Simulation summary

According to CCSD(T)//PBE0-D3(BJ), the gas-phase reaction SiH3(NHEt) → SiH4 + HN=CHMe (remark: not checked against measurements) has a ΔH‡_298K for a single step of 320.5 kJ/mol.

At the PBE0-D3(BJ) level, the gas-phase reaction HfCl3(NHEt) → HfCl3(NH2) + C2H4 (remark: not checked against measurements) shows a ΔH‡_298K for a single step of 303.6 kJ/mol and a one-step activation entropy at 298 K and 1 bar of 2 J/(mol K).

At the PBE0-D3(BJ) level, the gas-phase reaction SiH2I2 + HF → SiH2FI + HI (remark: not checked against measurements; the barrier from the reactants' complex may be much higher) shows a ΔH‡ (298 K), one step, relative to separated reactants of 96.0 kJ/mol and a ΔS^‡ of the elementary step at 298 K and 1 bar, vs. separated reactants of -133 J/(mol K).

At the PW6B95-D3(BJ)//ωB97X-D3(BJ) level, the gas-phase insertion WH2Cp2 + SiCl2 → WH(SiHCl2)Cp2 (remark: the same calculation in ωB97M-V missed its lab check on activation energies) shows a singlet TS enthalpy relative to isolated reactants (T = 298 K) of 17.2 kJ/mol.

According to ωB97M-V//ωB97X-D3(BJ), the gas-phase formation of In(SiH3)Cl2 and SiH3Cl from InCl3 and Si2H6 by silylation (remark: not checked against measurements) has a singlet TS enthalpy relative to isolated reactants (T = 298 K) of 101.1 kJ/mol.

According to ωB97M-V//ωB97X-D3(BJ), the gas-phase reaction HfI4 + Si(OSiH3)3 → HfI3 + SiI(OSiH3)3 (second reactant: a molecular model of an E′ centre, which is a threefold Si with an unpaired electron; surface modeled: silica) (remark: not checked against measurements; the saddle lies below the separated products; another of the model's groups binds in the highest saddle, which may lie too low; strong spin-orbit coupling is left out) has an enthalpy barrier at 298 K with respect to the free reactants on the doublet potential energy surface of -16.5 kJ/mol.

According to PBE0-D3(BJ)//ωB97X-D3(BJ), the gas-phase oxygen transfer MoOCl3 + CO → MoCl3 + CO2 (remark: the same calculation in ωB97M-V missed its lab check on activation energies) has a 298 K activation enthalpy along the spin-quartet route from the free reactants of 223.0 kJ/mol.

According to r2SCAN-D4//ωB97X-D3(BJ), the gas-phase reaction of Rh(CH2CHCH2)3 with (CH3)2NNH2 to form Rh(CH3N(CH3)NH)(CH2CHCH2)2 by proton transfer and CH3CHCH2 elimination (remark: the same calculation in ωB97M-V missed its lab check on activation energies) has a singlet TS enthalpy relative to isolated reactants (T = 298 K) of 46.1 kJ/mol.

According to ωB97M(2)//PBE0-D3(BJ), the gas-phase reaction Zr(NHtBu)4 → Zr(NH2)(NHtBu)3 + Me2C=CH2 (remark: not checked against measurements) has a ΔH‡_298K for a single step of 280.6 kJ/mol.

According to r2SCAN+rVV10//ωB97M-V, the gas-phase reaction SiH3Br → SiH2 + HBr (remark: the same calculation in ωB97M-V missed its lab check on main-group barriers; the saddle lies below the separated products) has an activation enthalpy ΔH‡ at 298 K, one step of 285.6 kJ/mol.

According to PBE0-D3(BJ)//ωB97X-D3(BJ), the gas-phase silylation Ru(acac)2(CO)2 + SiH4 → Ru(SiH3)(acac)(CO)2 + Hacac (Hacac: acetylacetone (enol), acac: acetylacetonate) (remark: not checked against measurements; part of the path wasn't followed, so the barrier may be higher) has a singlet TS enthalpy relative to isolated reactants (T = 298 K) of 75.4 kJ/mol.

At the r2SCAN-D4//ωB97X-D3(BJ) level, the gas-phase oxidative addition IrCl(CO)2 + H2O → IrH(OH)Cl(CO)2 (remark: the same calculation in ωB97M-V missed its lab check on activation energies) shows a singlet TS enthalpy relative to isolated reactants (T = 298 K) of 13.2 kJ/mol.

At the ωB97M-V//PBE0-D3(BJ) level, the gas-phase reaction Nb(NEt2)5 → Nb(NHEt)(NEt2)4 + C2H4 (remark: not checked against measurements) shows a ΔH‡_298K for a single step of 270.3 kJ/mol, a G_TS − G_reactants at 298 K and 1 bar, single step of 269 kJ/mol, a G_TS − G_reactants at 500 K and 1 bar, single step of 268 kJ/mol and a G_TS − G_reactants at 700 K and 1 bar, single step of 267 kJ/mol.

At the CCSD(T)//PBE0-D3(BJ) level, the gas-phase reaction GaH2(SMe) → GaH + MeSH (remark: not checked against measurements) shows a ΔH‡_298K for a single step of 220.0 kJ/mol.

According to PBE0-D3(BJ)//ωB97X-D3(BJ), the oxidative addition (OA) of gaseous NH3 to gaseous Ir(acac)(CO)2 giving gaseous IrH(acac)(NH2)(CO)2 (acac: acetylacetonate) (remark: the same calculation in ωB97M-V missed its lab check on activation energies) has a singlet TS enthalpy relative to isolated reactants (T = 298 K) of 156.5 kJ/mol.

According to CCSD(T)//PBE0-D3(BJ), the gas-phase reaction Al(vinyl)3 → AlH(vinyl)2 + C2H2 (remark: not checked against measurements) has a ΔH‡_298K for a single step of 201.0 kJ/mol.

According to r2SCAN-D4//ωB97X-D3(BJ), the gas-phase reaction WF6 + C6H5OH → W(OC6H5)F5 + HF (second reactant: a molecular model of a phenolic hydroxyl; surface modeled: an oxidised carbon mask, or a resist) (remark: not checked against measurements) has a singlet TS enthalpy relative to isolated reactants (T = 298 K) of 59.6 kJ/mol.

At the ωB97M-V//ωB97X-D3(BJ) level, the gas-phase silylation Ru(CH3)Cp(CO)2 + SiH4 → Ru(SiH3)(CH3)(CO)2 + CpH (remark: not checked against measurements; the saddle lies below the separated products; part of the path wasn't followed, so the barrier may be higher) shows a singlet TS enthalpy relative to isolated reactants (T = 298 K) of 160.6 kJ/mol.

At the PW6B95-D3(BJ)//ωB97X-D3(BJ) level, the gas-phase reaction SiCl3(CH2CH2CH3) + Si(OH)3(Si(OH)3) → Si(OH)3(SiCl2(CH2CH2CH3)) + SiCl(OH)3 (second reactant: a molecular model of an oxygen vacancy, which is an Si-Si bond; surface modeled: silica) (remark: not checked against measurements; another of the model's groups binds in the highest saddle, which may lie too low) shows a singlet TS enthalpy relative to isolated reactants (T = 298 K) of 183.1 kJ/mol.

At the PBE0-D3(BJ) level, the gas-phase reaction GeMe3(StBu) → GeMe3(SH) + Me2C=CH2 (remark: not checked against measurements) shows a ΔH‡_298K for a single step of 223.4 kJ/mol and a one-step activation entropy at 298 K and 1 bar of 22 J/(mol K).

At the ωB97M(2)//PBE0-D3(BJ) level, the gas-phase reaction La(iPr-fmd)3 + NH3 → La(NH2)(iPr-fmd)2 + HiPr-fmd (iPr-fmd: N,N'-diisopropylformamidinato) (remark: not checked against measurements; the saddle lies below the separated products; the barrier from the reactants' complex may be much higher) shows a ΔH‡ (298 K), one step, relative to separated reactants of 3.9 kJ/mol.

According to PW6B95-D3(BJ)//ωB97X-D3(BJ), the gas-phase oxidative addition Ru(Me-amd)2(CO) + H2O → RuH(Me-amd)2(OH)(CO) (Me-amd: N,N'-dimethylacetamidinate) (remark: the same calculation in ωB97M-V missed its lab check on activation energies; part of the path wasn't followed, so the barrier may be higher) has a singlet TS enthalpy relative to isolated reactants (T = 298 K) of 88.2 kJ/mol.

At the r2SCAN-D4//PBE0-D3(BJ) level, the gas-phase reaction Ir(thd)(C2H4)2 + H2 → IrH(C2H4)2 + Hthd (thd: 2,2,6,6-tetramethyl-3,5-heptanedionato) (remark: not checked against measurements; the saddle lies below the separated products; oxidative addition wasn't searched) shows a ΔH‡ (298 K), one step, relative to separated reactants of 114.2 kJ/mol.

According to r2SCAN-D4//ωB97X-D3(BJ), the gas-phase reaction of MoF6 with HN(CH3)2 to form Mo(N(CH3)2)F5 by proton transfer and HF elimination (remark: the same calculation in ωB97M-V missed its lab check on activation energies) has a singlet TS enthalpy relative to isolated reactants (T = 298 K) of 40.7 kJ/mol.

At the PBE0-D3(BJ)//ωB97X-D3(BJ) level, the gas-phase reaction HfCpCl3 + C6H5OH → Hf(OC6H5)Cl3 + CpH (second reactant: a molecular model of a phenolic hydroxyl; surface modeled: an oxidised carbon mask, or a resist) (remark: not checked against measurements) shows a singlet TS enthalpy relative to isolated reactants (T = 298 K) of 71.3 kJ/mol.

At the ωB97M-V//ωB97X-D3(BJ) level, the gas-phase reaction CH3CH2SH + SiCl(OSiH3)3 → HCl + Si(OSiH3)3(SCH2CH3) (second reactant: a molecular model of a chloride; surface modeled: silica) (remark: not checked against measurements) shows a singlet TS enthalpy relative to isolated reactants (T = 298 K) of 101.1 kJ/mol.

According to r2SCAN-D4//PBE0-D3(BJ), the gas-phase reaction TiCl4 + H2S → TiCl3(SH) + HCl (remark: not checked against measurements; the barrier from the reactants' complex may be much higher) has a ΔH‡ (298 K), one step, relative to separated reactants of 71.4 kJ/mol.

According to r2SCAN-D4//PBE0-D3(BJ), the gas-phase reaction SiMe3(OEt) + NH3 → SiMe2(NH2)(OEt) + CH4 (remark: not checked against measurements; the barrier from the reactants' complex may be much higher) has a ΔH‡ (298 K), one step, relative to separated reactants of 184.5 kJ/mol.

At the PBE0-D3(BJ)//ωB97X-D3(BJ) level, the gas-phase reaction MoCl5 + Si(NH2)(OSiH3)3 → Mo(NH2)Cl4 + SiCl(OSiH3)3 (second reactant: a molecular model of an amino group on oxide; surface modeled: silicon oxynitride) (remark: not checked against measurements) shows an enthalpy barrier at 298 K with respect to the free reactants on the doublet potential energy surface of 0.2 kJ/mol.

At the r2SCAN-D4//ωB97X-D3(BJ) level, the gas-phase reaction NH3 + SiH(OSiH3)3 → H2 + Si(NH2)(OSiH3)3 (second reactant: a molecular model of a hydride; surface modeled: silica) (remark: not checked against measurements) shows a singlet TS enthalpy relative to isolated reactants (T = 298 K) of 125.2 kJ/mol.

At the ωB97M(2)//PBE0-D3(BJ) level, the gas-phase reaction SeH(OEt) → Se + EtOH (remark: not checked against measurements; the products need a change of spin) shows a ΔH‡_298K for a single step of 166.2 kJ/mol.

According to r2SCAN-D4//PBE0-D3(BJ), the gas-phase reaction Co(acac)3 + NH3 → Co(NH2)(acac)2 + Hacac (acac: acetylacetonato) (remark: not checked against measurements; the saddle lies below the separated products; the products need a change of spin; a lower saddle may have been missed; the barrier from the reactants' complex may be much higher) has a ΔH‡ (298 K), one step, relative to separated reactants of 122.2 kJ/mol.